First-principles data

Sn2CdAs2 (R-3m) by HSE06 -> DOS within ~0.2 eV of EF 0.248 states/eV per atom